HfCl4 adsorbed on a full inhibitor layer of phenylphosphonic acid (bound by PhPO3H2 + OH* → PC6H5O3* + H* + H2O; 3.3 per nm²) on amorphous HfO2 with 6.7 OH per nm² (1.19 nm² cell) was studied in transition-state theory on optB88-vdW//r2SCAN+rVV10 (remark: not checked against measurements; it binds more strongly between the inhibitors; one patch of a glass that a learned potential made; rates may be too high at low temperature; with estimated vibrations), where its Arrhenius E_a for molecular desorption at 250 °C equals 1.17 eV, its log10[k_des,mol (s⁻¹)] at 150 °C equals 4.8, its log10[k_des,mol (s⁻¹)] at 250 °C equals 7.5 and its log10[k_des,mol (s⁻¹)] at 350 °C equals 9.3.
Within transition-state theory on r2SCAN+rVV10, the reaction Ru(tmm)(CO)3 → Ru(tmm)(CO)2* + CO* (Ru(tmm)(CO)3 = tricarbonyl(trimethylenemethane)ruthenium) at a full inhibitor layer of phenol (bound by phenol → C6H5O* + ½ H2; 5.6 per nm²), less one molecule per cell, on bare TiN(100) (1.78 nm² cell, gas at 10 Pa) (remark: not checked against measurements; from a constrained structure, not a true saddle; with estimated vibrations) is found to have an Arrhenius activation energy referenced to the adsorbed state at 250 °C of 4.24 eV, a base-10 logarithm of the Arrhenius A factor for reaction from the adsorbed precursor state in s⁻¹ at 250 °C of 11.3, a log10 of the first-order rate constant for reaction of the adsorbed species, in s⁻¹, at 250 °C of -29.5 and a log10 of the reactive uptake coefficient at 250 °C of -40.8.
The reaction WOCl4 → WOCl3* + Cl* at a full inhibitor layer of butanethiol (bound by BuSH → C4H9S* + ½ H2; 6.1 per nm²), less one molecule per cell, on bare W(110) (1.48 nm² cell) was studied in r2SCAN+rVV10 (remark: its electronic state is in doubt; the inhibitors move aside, over an unknown barrier; the reference layer relaxed to a lower form), where its shorter active W-Cl distance in the transition state equals 2.54 Å, its longer reacting W-Cl distance at the transition state equals 3.42 Å and its reacting tungsten–tungsten internuclear distance in the activated complex equals 2.82 Å.
The reaction C8H11O2Si* + H* → C6H6 + C2H6O2Si* at a full inhibitor layer of trimethoxy(phenyl)silane (bound by SiPh(OMe)3 + H* → SiC8H11O2* + CH4O; 1.8 per nm²) on amorphous Al₂O₃ with 7.2 OH/nm² (1.11 nm² surface unit cell) was studied in ωB97M-V//r2SCAN+rVV10 (remark: r2SCAN+rVV10 missed its lab check on layers' densities and losses; one patch of a glass that a learned potential made; the gaseous product is hardly bound there; the slab has a lower form), where its reaction energy to the adsorbed products equals 1.39 eV.